DFT results

1. orthorhombic VCr3W2 (Amm2, No. 38): RPA@r2SCAN energy of mixing from V2W and Cr2W in the I4/mmm structure -53.49 meV/atom